Crystal & Symmetry & Case & Functional & Remark & Result \\
\hline
HfZrO4 & Pc & Cu on Hf's site, net spin 4 μB at charge +1 and 3 μB at charge 0 & HSE & one charge is never the lowest (negative U); the same atoms are lower as another defect; the spin is unsure; from an extrapolated curve; such values missed their lab check & Franck–Condon shift d$_{FC}$ in charge state +1, from the geometry of charge state 0 0.92 eV; Huang–Rhys factor S for relaxation in charge state +1 from the geometry of charge state 0 27 \\
α-quartz SiO2 & P3221 & Zn on Si's site, net spin 0 μB at charge 0 and 1 μB at charge -1 & HISS & a lower electronic state was found; such values missed their lab check & Franck–Condon shift d$_{FC}$ in charge state 0, from the geometry of charge state -1 3.27 eV; Franck–Condon shift d$_{FC}$ in charge state -1, from the geometry of charge state 0 5.74 eV \\
monoclinic HfO$_{2}$ & - & Au interstitial, spin state with total moment 0 μB for defect charge +1 and 1 μB for defect charge 0 & r²SCAN & one charge is never the lowest (negative U); such values missed their lab check & Franck–Condon shift d$_{FC}$ in charge state +1, from the geometry of charge state 0 1.10 eV; Huang–Rhys factor S for relaxation in charge state +1 from the geometry of charge state 0 30; effective mode energy in charge state +1, one-dimensional +1/0 configuration coordinate 30 meV; Franck–Condon shift d$_{FC}$ in charge state 0, from the geometry of charge state +1 1.13 eV; Huang–Rhys factor S for relaxation in charge state 0 from the geometry of charge state +1 33; effective mode energy in charge state 0, one-dimensional +1/0 configuration coordinate 29 meV \\
beta-Ga$_{2}$O$_{3}$ & - & N dopant on an O site, O site with Ga coordination number 4 and average bond distance 2.01 Å, supercell moment 1 μB for charge 0, 0 μB for charge -1, metastable atomic arrangement for charge 0 & r²SCAN & from an extrapolated curve; such values missed their lab check & Franck–Condon shift d$_{FC}$ in charge state 0, from the geometry of charge state -1 0.96 eV; Huang–Rhys factor S for relaxation in charge state 0 from the geometry of charge state -1 28 \\